{"compound": "2H delafossite silver aluminate", "system": "at 8 gigapascals", "method": "SevenNet-l3i5 (machine-learned potential)", "remark": "doubtful: it includes the strain energy of another functional's geometry", "enthalpy with the I4mm phase taken as zero [meV/atom]": -968.7}